{"compound": "Nb", "space_group": "Im3̄m", "system": "Ir diffusing by the vacancy mechanism, Nb-site substitutional–vacancy pair, vacancy also on the Nb site", "method": "PBEsol on r²SCAN geometries", "remark": "the same calculation in r2SCAN missed its lab check on differences between solutes", "activation energy for diffusion including vacancy formation, thermal equilibrium vacancies [eV]": 4.57, "extrinsic diffusion activation energy (fixed vacancy concentration) [eV]": 1.71}